Computed values

formula, symmetry, theory, result
Pd6NiMn, P4/mmm, r²SCAN, nearest-neighbour Ni–Pd distance 2.70 Å; Pd–Pd nearest-neighbor distance 2.70 Å; nearest-neighbour Mn–Pd distance 2.73 Å
Np4Sc4O11, Pm, r²SCAN, nearest-neighbour Sc–O distance 2.08 Å; nearest-neighbour Np–O distance 2.30 Å
Zr10IrSb5, I422, r²SCAN, nearest-neighbour Ir–Sb distance 2.80 Å; Zr–Zr nearest-neighbor distance 2.80 Å; nearest-neighbour Zr–Ir distance 2.90 Å; nearest-neighbour Zr–Sb distance 2.92 Å
ZnGa4Al, C2/c, r²SCAN, nearest-neighbour Zn–Ga distance 2.67 Å; Ga–Ga nearest-neighbor distance 2.68 Å; nearest-neighbour Ga–Al distance 2.71 Å
PbSrNa2Cl6, R3, r2SCAN+rVV10, nearest-neighbour Na–Cl distance 2.72 Å; nearest-neighbour Sr–Cl distance 2.87 Å; nearest-neighbour Pb–Cl distance 2.89 Å
Rb2NaScBr6, Fm-3m, r2SCAN+rVV10, nearest-neighbour Sc–Br distance 2.63 Å; nearest-neighbour Na–Br distance 2.81 Å; nearest-neighbour Rb–Br distance 3.85 Å
AcRhB2O6, R-3, r²SCAN, nearest-neighbour B–O distance 1.38 Å; nearest-neighbour Rh–O distance 2.04 Å; nearest-neighbour Ac–O distance 2.54 Å
La4AsP2N, Cmcm, r2SCAN+rVV10, nearest-neighbour La–N distance 2.30 Å; nearest-neighbour La–P distance 2.92 Å; nearest-neighbour La–As distance 3.25 Å